Compound; Symmetry; Method; Result
ZnAl₂Se₄ (zinc aluminum selenide); Pm, monoclinic; r2SCAN + SOC; "valence-band spin-splitting energy 0.00 meV; conduction-band spin splitting 0.00 meV; CB spin-splitting coefficient α 0.13 eV Å"
C13H10F3NO2; P-1; r2SCAN + SOC; "valence-band spin-splitting energy 0.00 meV; valence-band spin-splitting constant 0.00 eV Å; conduction-band spin splitting 0.00 meV; CB spin-splitting coefficient α 0.00 eV Å"
TlInP₂Se₆; P1̄, triclinic; r2SCAN + SOC; "valence-band spin-splitting energy 0.00 meV; valence-band spin-splitting constant 0.00 eV Å; conduction-band spin splitting 0.00 meV; CB spin-splitting coefficient α 0.00 eV Å"
alpha-zirconium diiodide; -; r2SCAN + SOC; "valence-band spin-splitting energy 0.00 meV; valence-band spin-splitting constant 0.00 eV Å; conduction-band spin splitting 0.00 meV; CB spin-splitting coefficient α 0.00 eV Å"
Rb2TlAcF8; P2/m; r2SCAN + SOC; "valence-band spin-splitting energy 0.00 meV; valence-band spin-splitting constant 0.00 eV Å; conduction-band spin splitting 0.00 meV; CB spin-splitting coefficient α 0.00 eV Å"
BaCl4; P-1; r2SCAN + SOC; "valence-band spin-splitting energy 0.00 meV; valence-band spin-splitting constant 0.00 eV Å; conduction-band spin splitting 0.00 meV; CB spin-splitting coefficient α 0.00 eV Å"
BaSrSn; F-43m; r2SCAN + SOC; "valence-band spin-splitting energy 6 meV; valence-band spin-splitting constant 0.17 eV Å; conduction-band spin splitting 0.00 meV"
Rb2ZnGeSe4; I-42m; r2SCAN + SOC; "valence-band spin-splitting energy 0.00 meV; conduction-band spin splitting 0.00 meV"
AgAsO₃; R3̄, rhombohedral; r2SCAN + SOC; "valence-band spin-splitting energy 0.00 meV; valence-band spin-splitting constant 0.00 eV Å; conduction-band spin splitting 0.00 meV; CB spin-splitting coefficient α 0.00 eV Å"
InSiSe₃; C2/m, monoclinic; r2SCAN + SOC; "valence-band spin-splitting energy 0.00 meV; valence-band spin-splitting constant 0.00 eV Å; conduction-band spin splitting 0.00 meV; CB spin-splitting coefficient α 0.00 eV Å"
C5H11NO5; Cc; r2SCAN + SOC; "valence-band spin-splitting energy 0.00 meV; conduction-band spin splitting 1 meV"
KNaMoO₄; P2₁/m, monoclinic; r2SCAN + SOC; "valence-band spin-splitting energy 0.00 meV; valence-band spin-splitting constant 0.00 eV Å; conduction-band spin splitting 0.00 meV; CB spin-splitting coefficient α 0.00 eV Å"